## [Zn(C10H12N2O8)(OH)]3- (solvent: water), octahedral, singlet, ligand bound by 2 amine N and 3 carboxyl O; ligand, in any protonation state: ethylenediaminetetraacetate
B3LYP-D4/C-PCM with 12 explicit outer waters results
average bond distance between Zn and the carboxyl O of the ligand: 2.139 Å
avg. d(Zn–N_amine): 2.265 Å
⟨r(Zn–O_OH)⟩: 1.987 Å
number of H-bonds donated to outer-shell waters: 1
total number of HBs accepted from the outer solvating waters: 11